Calculated properties

- monoclinic Ba2TaVS6 (C2/m): r²SCAN density 5.02 g/cm³
- rhombohedral Bi2O3 (R-3c): r²SCAN (remark: elastically unstable) density 9.58 g/cm³; vs experiment: Bi2O3 (α (bismite), P21/c): density 9.371 g/cm³ (X-ray)
- trigonal Ba2Ni3 (P-3m1): r2SCAN+rVV10 density 5.50 g/cm³
- monoclinic La5Sn3N (C2/m): r²SCAN density 6.62 g/cm³
- monoclinic Ag4ZnF7 (C2/m): r²SCAN density 6.53 g/cm³
- tetragonal YbC2 (I4/mmm): r²SCAN density 7.81 g/cm³; vs experiment: density 8.1 g/cm³
- monoclinic CaGa2GeO6 (C2/c): r²SCAN density 4.46 g/cm³
- rhombohedral ordered Sr0.25Ca0.75CO3 (R32): r²SCAN density 2.86 g/cm³
- cubic ScZrF6 (Fm-3m): r²SCAN density 2.96 g/cm³
- monoclinic Fe5O7 (Cm): r2SCAN+U density 5.54 g/cm³
- Cu3Ti3NbO12 (R-3): r²SCAN density 5.12 g/cm³
- rhombohedral V2WCo9 (R3m): r²SCAN density 10.3 g/cm³